DFT results

At the GGA-PBEsol level, HfZrTi2O8 in C222 (remark: doubtful: the cell and its end members may not have kept one structure) shows an alloy formation enthalpy from the I-4m2 parent compounds ZrTiO4 and HfTiO4 of 0.648 meV per atom.